First-principles data

1. LaPd2Pt2Ag (Imm2): BEEF-vdW cell volume per atom 19.3 Å3/atom